Calculated properties

[Ga(C₇H₃NO₄)(H₂O)₃]+ (solvent: water), octahedral, singlet, ligand bound by 2 carboxyl O and 1 ring N; ligand, in any protonation state: dipicolinate
functional: ωB97M-V/SMD//B3LYP-D4 with 12 explicit outer waters
total IAO charge of the explicit outer hydration shell: 0.32 e

aqueous [NbOF3(OH)2]²⁻, octahedral, singlet
functional: ωB97M-V/SMD//B3LYP-D4 with 12 explicit outer waters
total IAO charge of the explicit outer hydration shell: -0.45 e